DFT results

Q: What does DFT (r2SCAN) give for a titanium substitutional on gallium in GaAs (q = -1, 2 unpaired spins)?
A: The Ti–As interatomic distance (4 closest As neighbours) is 2.52 Å and the Ti–As bond-stretching force constant (4 nearest As neighbours) is 6.6 eV/Å².